First-principles data

Compound, Symmetry, Case, Functional, Remark, Result
Hf2TiVO8, #71, -, r²SCAN, -, atomic volume 11 A^3/atom
V2NbGe2, P4/mbm, -, r²SCAN, -, atomic volume 15 A^3/atom
HfTaS2Se2, #12, "(100) biaxial strain, ε = -2.25%", rev-vdW-DF2, -, atomic volume 21 A^3/atom
Mn2W7, #164, -, GGA-PBEsol, -, average DOS within approximately ±0.2 eV of the Fermi level 0.997 states/eV per atom; spin polarization around the Fermi energy 47.11 %; highest spin moment of any atom 1.225 μ_B
ScIn2SiTe2, C2/c, at 1 GPa, WC, -, average DOS within approximately ±0.4 eV of the Fermi level 0.380 states/eV per atom
Au2HgSiSSe3, Cm, -, PET-MAD-S 1.6 (machine-learned potential), -, bulk elastic modulus 23 GPa
ScIr2Ga4, #166, -, r²SCAN, -, enthalpy of formation -0.7 eV atom⁻¹
MgY2SiO6, #148, -, HSE06, -, computed lowest direct band-gap energy E_dir 6.966 eV
α-nickel molybdate, #12, "under biaxial strain of +2.4% in the (001) plane, other dimensions fixed", r2SCAN+rVV10, doubtful, directional harmonic mean hole mass ⟨1/mh*⟩⁻¹ 2.727 m_e
Ti6ZnBi2, #189, -, SevenNet-0 (machine-learned potential), -, bulk elastic modulus 111 GPa
BeCdGeO4, I-4, -, GGA-PBEsol, -, Debye temperature derived from elastic moduli 433.9 K
ThCuSbO, P4/nmm, -, BEEF-vdW, doubtful: it includes the strain energy of another functional's geometry, enthalpy of formation -1.8 eV atom⁻¹
LaPd6Pb, #123, -, GGA-PBEsol, without LO-TO splitting, maximum zone-center phonon frequency (no LO-TO splitting) 170 cm⁻¹
ScNbN2, P63/mmc, -, r²SCAN, -, atomic volume 11 A^3/atom
CsCaBiBr6, P-31c, -, PET-OMAD-S (machine-learned potential), -, enthalpy of formation -1.6 eV atom⁻¹
VPt3Se6Te2, P3m1, "+2% uniaxial strain along [11-20], other dimensions held", rev-vdW-DF2, -, computed energy gap 0.0 eV
FePdAl2, P4/mmm, -, PBEsol+SOC, -, average DOS within approximately ±0.2 eV of the Fermi level 0.292 states/eV per atom
ScHfCoNi, #216, [001]–[110] shear strain: +1.12%, optB86b-vdW, -, average DOS within approximately ±0.2 eV of the Fermi level 0.859 states/eV per atom; Fermi-surface average of vF 4.093 10⁵ m/s
CoNi4Cu3, #35, -, r²SCAN, doubtful: it includes the strain energy of another functional's geometry, enthalpy of formation 0.1 eV atom⁻¹
CoPd2, #71, -, LDA, -, average DOS within approximately ±0.2 eV of the Fermi level 0.942 states/eV per atom; Fermi-surface average of vF 3.350 10⁵ m/s; spin polarization around the Fermi energy -68.77 %; highest spin moment of any atom 1.935 μ_B; spin-orbit-induced magnetic anisotropy energy (positive for an easy axis) 0.016 meV atom⁻¹; Ku 0.192 MJ/m³
K3Mg2F7, #139, -, HSE06+BSE, -, lowest direct exciton binding energy 2.004 eV; EX (lowest bright state) 7.256 eV; RI at 589 nm (incl. excitons) 1.467
Ta4Ag, #87, -, SevenNet-l3i5 (machine-learned potential), doubtful: it relaxed to a cell whose proportions differ from the given one's by over 8%, lowest Γ-point phonon frequency excluding acoustic modes (imaginary reported as negative) 76.93 cm⁻¹
Pt2Ni2GeSi, #99, -, HSE06, -, C33 376.0 GPa; C44 72.61 GPa; ν_VRH 0.352; longitudinal sound speed in the polycrystalline material 4.931 km s⁻¹; isotropic aggregate VS 2.357 km s⁻¹; Debye temperature derived from elastic moduli 335.7 K
PbHgSe2, P-3m1, -, HSE06, doubtful: it includes the strain energy of another functional's geometry, total energy with respect to the P3m1 structure 108.0 meV atom⁻¹